Compound & Case & Method & Remark & Result \\
\hline
amorphous Si$_3$N$_4$, surface groups: 4.3 NH$_2$/nm² + 4.3 NH/nm² & reaction hexyne → C6H10* (in which the surface's Si-N bond parts; hexyne = 3-hexyne), A = 1.16 nm² per cell & r2SCAN+rVV10 & one patch of a glass that a learned potential made; the reference surface relaxed to a lower form; the slab has a lower form; the surface rearranged as it relaxed & C–Si separation at the saddle point for the bond that forms 2.31 angstrom; C–N separation at the saddle point for the bond that forms 2.09 angstrom; d$_{TS}$(Si–N) of the bond cleaved in the reaction 1.81 angstrom; lower bound on the imaginary frequency along the reaction coordinate at the transition state 322 1/cm \\
α-cristobalite SiO$_2$(101) with 4.9 × 10¹⁴ F atoms per cm² & ligand transfer F* + Zn(CH3)2 → CH3* + ZnF(CH3), which hands CH3 to a top Si atom (originally bonded to 3 O and 1 F), surface area of 1.63 nm² per cell & r2SCAN+rVV10 & - & interatomic C-Si distance in the activated complex (bond made by the reaction) 2.05 angstrom; interatomic Zn-F distance in the activated complex (bond made by the reaction) 2.24 angstrom; Zn-C separation at the saddle point (bond broken in the reaction) 2.19 angstrom; F-Si separation at the saddle point (bond broken in the reaction) 1.69 angstrom; ω$_{imag}$ at the TS, lower bound on its absolute value 63 1/cm \\